Simulation summary

crystal & space group & theory & result \\
\hline
intermetallic CaAgAu2Al2 & P-3m1 & r2SCAN & principal component of the electric field gradient at the aluminum site 2.24 ×10²¹ V/m²; EFG asymmetry parameter η at the Al site 0.00; abs(CQ) for Al 7.94 MHz; frequency of the uppermost Al NQR line 2.38 MHz \\
neodymium erbium sulfide (NdEr3S6) & P21/m & r2SCAN & 5d orbital population per Nd atom (occupied states) 1.8; 5d orbital population per Er atom (occupied states) 1.8; 3p orbital population per S atom (occupied states) 4.7; centre of gravity of the occupied S 3p states with respect to the top of the valence band -2.22 eV \\
C6H16Cl4MnN2 & P21/m & r2SCAN+rVV10 & E above hull 104 meV/atom; cohesive energy per atom 3.97 eV per atom; mass density 1.79 g/cm³ \\
francium magnesium selenide (Fr2MgSe2) & Ibam & r2SCAN+rVV10 shifted to the HSE06 gap & direct absorption edge (α = 1 μm⁻¹) 3.27 eV; calculated offset of the absorption onset above the band gap 0.47 eV; direct absorption edge (α = 10 μm⁻¹) 4.15 eV; coefficient of direct absorption for 589 nm light 0.00 per μm; maximum theoretical PV efficiency for a 0.5-micrometer-thick absorber (direct absorption only) 2.1 % \\
yttrium magnesium platinum oxide (Y2MgPtO6) & R3 & r2SCAN shifted to the HSE06 gap & long-wavelength refractive index 2.10; clamped-ion dielectric permittivity ε(∞) 4.42; optical constant n at 589 nm 2.15; optical birefringence (λ → ∞) 0.052; birefringence (λ = 589 nm) 0.054; constringence 30 \\
barium platinum sulfide (Ba2PtS3) & Immm & r2SCAN+rVV10 & spectral position of the reflectivity minimum 460 nm; reflectivity at the bottom of the spectral dip 18 % \\
palladium platinum sulfide (PdPt4S8) & R-3m & r2SCAN & minimum Pt–S interatomic distance 2.38 Å; minimum Pd–S interatomic distance 2.58 Å \\
LaAu2Zn & Pnma & r2SCAN & Fermi-level density of states 0.44 per eV per atom \\